First-principles data

Q: What does r2SCAN meta-GGA give for an O atom (bonded to 1 In, 1 Ga and 1 Zn at 1.84 to 2.08 Å) in amorphous InGaZnO4 (defect-free, melt-quenched sample 7) (remark: such values missed their lab check; a learned potential made the glass)?
A: The ¹⁷O quadrupole coupling C_Q (eQV_zz/h) is 3.89 MHz and the EFG tensor asymmetry is 0.41.

Task: estimate the r2SCAN meta-GGA result for InGaZnO4 (R3m) with H on 2.78% of the O sites (1.4×10²¹ cm⁻³) (crystal with Ga and Zn in separate layers, periodic array of neutral dopants, site beside 1 Ga and 3 Zn, at the undoped r2SCAN lattice, site symmetry m, no spin-orbit coupling) (remark: not checked against measurements).
Answer: electron Fermi energy referenced to the conduction band edge 1.109 eV

Task: estimate the B2GP-PLYP-D3(BJ)//ωB97X-D3(BJ) result for the gas-phase dissociative ionization e⁻ + InMe2(NH2) → InMe2⁺ + NH2 + 2 e⁻ (remark: not checked against measurements).
Answer: 0 K thermochemical limit for the reaction 9.03 eV

Q: What does r2SCAN on r2SCAN+rVV10 geometries give for the reaction Si-C + H2O → Si-OH + H-C of one molecule with one Si-C bond in H-containing amorphous SiOCN (11 at.% H, simulated as Si40O40N18C10H14) (at one 1.88 Å bond picked as typical, with the attacked Si bonded to 2 O, 1 N and 1 C, and the leaving C to 4 Si at angles of 105°, 111° and 122° to the bond) (remark: not checked against measurements; the glass is a bond-switching model)?
A: The ΔE(free molecule + empty glass → pre-reaction complex) is -0.21 eV.

Task: estimate the optB88-vdW//rev-vdW-DF2 result for OH* + * → H* + O* on Al-terminated θ-CuAl2(001), with * a surface site (remark: not checked against measurements).
Answer: Δ_rE for separately adsorbed species -0.86 eV

Q: What does r2SCAN meta-GGA give for a vacancy on the oxygen sublattice next to the hydrogen interstitial (V_O–H_i) in α-BeO (in the q = -1 charge state) (remark: such values missed their lab check)?
A: The initial-state O 1s core-level binding energy shift relative to the pristine crystal for an atom 4.0 Å from the defect center is -0.78 eV.

Q: What does transition-state theory on optB88-vdW//r2SCAN+rVV10 give for the reaction [C4H10O3P]H* + Hf(MeCp)2Me(OMe) → [C4H10O3P]Hf(MeCp)2(OMe)* + CH4 (Hf(MeCp)2Me(OMe) = methoxo(methyl)bis(methylcyclopentadienyl)hafnium) at a full inhibitor layer of butylphosphonic acid (bound by BuPO3H2 → PC4H10O3* + ½ H2; 5.4 per nm²), less one molecule per cell, on clean (110) facet of W (cell footprint 1.48 nm², gas pressure set to 10 Pa) (remark: not checked against measurements; a spectator ligand has slipped on or left its metal; the reference layer relaxed to a lower form; with estimated vibrations)?
A: The log10 of the backward rate constant (s⁻¹) at 250 °C is 7.6.

Task: estimate the PBE0-D3(BJ)/SMD//B3LYP-D4 result for the Si(NH2)2F-NHSiH3 + H3PO4 reaction in water (Si–N bond breaking, silicon nitride cluster model) (associative attack at 1 molar etchant, with 2 more water molecules included explicitly) (remark: this method missed its lab check; in ωB97M-V/SMD it lies below a neighboring minimum, so is no barrier from that side).
Answer: G_rel of the 4th TS (H transfer, 25 °C, zero at separated reactants) -67.2 kJ/mol and TS5 Gibbs free energy w.r.t. reactants at infinite separation (H transfer, 25 °C) -69.1 kJ/mol

Task: estimate the B2GP-PLYP-D3(BJ)//ωB97X-D3(BJ) result for gaseous ZnMe(Me-amd) (name: (N,N'-dimethylacetamidinato)(methyl)zinc) (remark: not checked against measurements).
Answer: vertical ionisation energy (VIE) 7.59 eV and adiabatic IE 7.39 eV

Q: What does r2SCAN+rVV10 give for an adsorbed tantalum cluster of 5 atoms on clean GaN(10-10) (remark: this method missed its lab check; reactions weren't searched for, so a lower one may exist)?
A: The energy difference E(surface bonds broken) − E(lowest intact form) is -1.82 eV.

Task: estimate the r2SCAN molecular dynamics result for the recoil ejection of SiF from the surface of initially bare Si(100), with buckled dimers (p(2×2)), then modified (added HF: 3.4 per nm²) (kick along the outward normal to the group SiF as a whole, which has 3 Si-Si bonds to the surface and whose Si lies 1.51 Å below the highest atom, 1.18 nm² cell at 0 K, one trajectory after a recoil of 8.667 eV).
Answer: potential energy change at 8.8 fs 0.97 eV, potential energy change at 19.3 fs 3.01 eV, potential energy change at 29.8 fs 4.53 eV, potential energy change at 44.8 fs 5.39 eV, potential energy change at 61.3 fs 5.66 eV and potential energy change at 79.3 fs 6.29 eV

Q: What does HSE06-D3(BJ)//r2SCAN+rVV10 give for the etch step *AsH + HCl(g) → Cl (on 2 Ga) + *AsH-H (HCl splitting its H-Cl bond) on GaAs(100)-(2×2), ending in As dimers with one H each (surface area of 1.28 nm² per cell) (remark: not checked against measurements)?
A: The forward activation barrier starting from the adsorbed reactant is 1.01 eV, the energy of the TS referenced to the separated reactants is 0.63 eV, the backward reaction barrier is 1.20 eV and the overall activation barrier (maximum energy increase from any state to a subsequent one) is 1.01 eV.

Q: What does rev-vdW-DF2 give for rutile ZnF2 [P42/mnm] (remark: not checked against measurements)?
A: The E_form is -2.40 eV per atom.
Experiment gives it a formation enthalpy of -764 kJ/mol (298 K).

Q: What does RPBE//r2SCAN+rVV10 give for initially bare Al(110), after adsorbing 6.7 N per nm² (0.90 nm² cell) (remark: a rebuilt layer, which a real surface needn't reach; r2SCAN+rVV10 missed its lab check on level shifts)?
A: The work function is 4.26 eV and the Φ(modified) − Φ(unmodified) is 0.23 eV.

Task: estimate the HSE06 hybrid DFT result for monoclinic (P21/c) ZrO2 with Zn on 3.12% of the cation sites and compensating vacancies on 1.56% of the O sites (stress-free, one quasi-random Zr31ZnO63 cell) (remark: not checked against measurements).
Answer: ⟨ε_∞⟩ 4.47

Q: What does optB88-vdW//rev-vdW-DF2 give for the reaction NiH(tmeda)Cl* + H* → Ni(tmeda)Cl* + H2* on Ni(111) (tmeda: tetramethylethylenediamine) (remark: this method puts whole depositions too far uphill)?
A: The Δ_rE for separately adsorbed species is 0.77 eV.

Q: What does B2GP-PLYP-D3(BJ)//ωB97X-D3(BJ) give for the gas-phase dissociative ionization e⁻ + B(vinyl)Cl2 → BCl2 + C2H3⁺ + 2 e⁻ (remark: not checked against measurements)?
A: The 0 K thermochemical limit for the reaction is 13.54 eV.

Task: estimate the rev-vdW-DF2 result for the reaction NH2* → NH* + H* on Si-terminated TiSi(210) (axes b < c < a) (remark: this method missed its lab check).
Answer: activation energy from the adsorbed reactant 0.85 eV

Task: estimate the r2SCAN+rVV10 result for one N2 molecule in amorphous SiO2 of ordinary density, built by bond switching (at one cell's bottleneck, in a ring of 10 Si and 10 O atoms, centred 2.62 Å from the nearest atom of the undisturbed glass, closest contact N to O 2.61 Å) (remark: the glass is a bond-switching model).
Answer: jump length across the barrier 6.3 angstrom, largest net host-atom displacement for the hop across the barrier 0.1 angstrom, hopping barrier for that one jump from its shallower minimum, using coarser settings 0.37 eV and E_TS − E(deeper site) for that single hop at coarser settings 0.45 eV

Q: What does harmonic transition-state theory on rev-vdW-DF2 give for the reaction Me-amd* + CH3CH2OH* → HMe-amd* + CH3CH2O* on Ru(0001) (HMe-amd: N,N'-dimethylacetamidine, Me-amd: N,N'-dimethylacetamidinate) (remark: this method missed its lab check on barriers)?
A: The log10 of the forward rate coefficient in s⁻¹ per surface site at 200 °C, for unit coverages of the reactants is 10.2, the log10 of the forward rate coefficient in s⁻¹ per surface site at 300 °C, for unit coverages of the reactants is 10.4, the log10 of the forward rate coefficient in s⁻¹ per surface site at 400 °C, for unit coverages of the reactants is 10.6 and the log10 of the reverse rate constant in s⁻¹ at 300 °C, per site at unit coverages is 8.9.

Q: What does r2SCAN + SOC + Boltzmann transport with a constant mean free path give for AlB2-type Si2Y (after r2SCAN structural relaxation) (remark: not checked against measurements; the lattice has imaginary phonons at 295 K in one or more functionals)?
A: The three-axis average of the transverse orbital MR at a field-mean free path product of 100 T nm is 1.2 %, the three-axis average of the transverse orbital MR at a field-mean free path product of 1000 T nm is 35 %, the orbital Δρ_∥/ρ_0 averaged over three axes at Bℓ = 100 T·nm is 0.85 % and the orbital Δρ_∥/ρ_0 averaged over three axes at Bℓ = 1000 T·nm is 20 %.

Q: What does HSE06 + Boltzmann transport with a constant mean free path give for D023 Al3Zr [I4/mmm] (r2SCAN structure) (remark: the same calculation in r2SCAN missed its lab check; a component's sign depends on the scattering that is assumed)?
A: The 295 K ordinary Hall coeff. (low field, B along a, − for electrons, + for holes) is -1.98 ×10⁻¹⁰ m³/C, the normal Hall coefficient at 295 K in a weak magnetic field parallel to c (negative for n-type conduction) is 1.29 ×10⁻¹⁰ m³/C and the orientation-averaged normal Hall coefficient at 295 K (low field, negative for n-type conduction) is -0.889 ×10⁻¹⁰ m³/C.

Task: estimate the a mean-field microkinetic model on RPBE//rev-vdW-DF2 (worse than guessing on published processes) result for thermal ALD, film: Al3Ta, starting surface: Al3Ta(110), Al-terminated, pulse sequence: Ta(CH3)3Cl2, Al(C2H5)3 (doses: 10 Pa for 2 s then 100 Pa for 10 s, with 5 s purges) (remark: this model missed its lab check; growth from the precursor alone may be false; the model has no sink for the precursor's carbon, so any that stays limits growth; saturation is unsure, as dense layers rebuild the surface; no growth of Al3Ta; that may be false, as this functional puts deposition too far uphill).
Answer: net growth per cycle of aluminum at a deposition temperature of 100 °C 0.00 atoms/nm² and net growth per cycle of tantalum at a deposition temperature of 100 °C 0.00 atoms/nm²

Q: What does DFT (PBEsol) give for rutile TiO2 with 2 Dy for Ti and 1 O vacancy in 8 formula units (lowest arrangement found, stress-free, space group Imm2, the ideal rutile cell's axes a ≤ b, single domain at 0 K and fixed strain) (remark: the same calculation in r2SCAN+rVV10 missed its lab check; undoped rutile TiO2 comes out much too soft)?
A: The mean static relative permittivity is 36.1, the zero-frequency relative permittivity along a is 30.9, the zero-frequency dielectric constant for E ∥ b is 30.9 and the static dielectric constant along c is 46.6.

Task: estimate the r2SCAN+rVV10 result for the reaction Si-N + HBr → Si-Br + H-N of one molecule with one Si-N bond in a-SiCN:H with 39 at.% H (modeled as Si36N22C28H54) (at one 1.77 Å bond picked as typical, with the attacked Si bonded to 3 N and 1 C, and the leaving N to 3 Si at angles of 118° and 122° to the bond, at the transition state) (remark: the glass is a bond-switching model; the highest of 2 saddles).
Answer: Si–N distance for the scissile bond (attacked to departing atom) 2.37 angstrom, distance between the attacked Si and the Br of the molecule 2.83 angstrom, r(Br_mol···H_transferred) 3.79 angstrom and distance between the leaving-group nitrogen and the transferring hydrogen 1.03 angstrom

Task: estimate the r2SCAN with HSE06 band edges result for Nb on Mg's site in MgO [Fm-3m] (remark: less sure for a partly filled d or f shell; an unsure finite-size correction; the host's gap may be too narrow).
Answer: (2+/3+) level relative to the valence band maximum 2.77 eV and (2+/3+) level's depth below the conduction band minimum 3.77 eV

Task: estimate the r2SCAN + SOC result for cubic B12Hf [Fm-3m, cubic] (after r2SCAN structural relaxation).
Answer: average Fermi velocity 12.1 ×10⁵ m/s

Q: What does transition-state theory on RPBE//r2SCAN+rVV10 give for the reaction SiCl4(g) → SiCl3* + Cl* (dissociative adsorption) at two neighbouring atoms of a step's edge (bare C and bare C) on otherwise H-terminated 4H-SiC(0001) with bilayer steps (A = 2.62 nm² per surface cell) (remark: r2SCAN+rVV10 missed its lab check on barriers; a spin crossing wasn't calculated)?
A: The log10 of the gas-surface reaction rate in s⁻¹ per free site at a reactant gas pressure of 1 Torr and 1100 °C is -7.2, the log10 of the gas-surface reaction rate in s⁻¹ per free site at a reactant gas pressure of 1 Torr and 1350 °C is -5.8 and the log10 of the gas-surface reaction rate in s⁻¹ per free site at a reactant gas pressure of 1 Torr and 1600 °C is -4.8.

Task: estimate the r2SCAN meta-GGA result for an O atom (bonded to 4 In; to 3 In without the defect; 2.31 Å from the defect) at an O vacancy (charge +2; the missing O was bonded to 4 In; nearest metals In at 2.1 Å, In at 2.2 Å, In at 2.3 Å, In at 2.3 Å and In at 3.4 Å) in amorphous In-Zn oxide (In:Zn = 5:1) (remark: such values missed their lab check; a learned potential made the glass; includes a lasting rearrangement of the glass).
Answer: ¹⁷O quadrupole coupling C_Q (eQV_zz/h) 4.33 MHz and EFG tensor asymmetry 0.72

Task: estimate the HSE06 hybrid DFT result for Ga on Ge's site next to a vacancy of Ge in diamond-cubic Ge [Fd-3m] (net spin 1 μB at charge -2 and 0 μB at charge -3) (remark: less sure for a partly filled level; depends on the cell's size).
Answer: (3-/2-) level relative to the valence band maximum 0.57 eV and (3-/2-) level's depth below the conduction band minimum 0.22 eV

Q: What does r2SCAN+rVV10//rev-vdW-DF2 give for Hf(HN(CH3)2)(N(CH3)2)(NH) adsorbed on Hf/N-terminated HfN(100) (remark: the same calculation in rev-vdW-DF2 missed its lab check; the program warned about an electronic state)?
A: The energy of formation from Hf(s), CH4(g), NH3(g) and H2(g) is 0.24 eV.

Q: What does HSE06 hybrid DFT give for monoclinic (P21/c) Hf0.5Zr0.5O2 with Gd on 3.12% of the cation sites and F on 1.56% of the anion sites (stress-free, one quasi-random Zr16Hf15GdO63F cell) (remark: not checked against measurements)?
A: The ⟨ε_∞⟩ is 4.35.